- NbNiB2 in Pnma, (210) surface, no spin: r²SCAN workfunction 4.66 eV
- Nb6GeSb(221) surface in Pm-3: r²SCAN workfunction 3.79 eV
- Cu2Pd5Pr(114) surface in I4/mmm: PBEsol workfunction 4.39 eV
- Ni2PrSi2(112) surface in I4/mmm, non-spin-polarized: r²SCAN workfunction 4.00 eV
- PrRh2Si2 in I4/mmm, (001) surface, another cut: r²SCAN workfunction 2.45 eV
- Nb3GeC(131) surface in Cmcm: r²SCAN workfunction 4.15 eV
- NiWP2(10-14) surface in P63/mmc, non-spin-polarized: r²SCAN workfunction 5.00 eV
- Nb6SnSb in Pm-3, (111) surface: r²SCAN workfunction 3.86 eV
- GaNb6Te(100) surface in Pm-3: PBEsol workfunction 3.90 eV
- PrPd5Zn2 in I4/mmm, (114) surface: PBEsol workfunction 4.20 eV
- Pd2PrSi2(116) surface in I4/mmm: r²SCAN workfunction 3.84 eV
- NiWB2(001) surface in Pmma, non-spin-polarized: r²SCAN workfunction 4.98 eV
- Cu2Ac3Ge4(112) surface in C2/m: r²SCAN workfunction 3.26 eV
- NiScSi2(110) surface in Cmcm, non-spin-polarized: r²SCAN workfunction 3.73 eV
- AlNb12SiSb2(321) surface in Fm-3: PBEsol workfunction 3.92 eV